DFT results

compound	space group	method	result
monoclinic ScY₃S₆	P2₁/m, no. 11	r2SCAN meta-GGA	splitting of the top two valence bands 0.34 eV
rhombohedral Sc₈As₃Se₄S	R3̄m, no. 166	r2SCAN meta-GGA	theoretical band gap 0.0 eV